Simulation summary

formula; symmetry; system; functional; mean U by linear response [eV]; mean V to the ligands by linear response [eV]; d share of the valence-band top by PBEsol+U+V [%]
tetragonal CrInF4; P4/mmm, no. 123; element: Cr; PBEsol+U+V; 6.22; 1.43; 4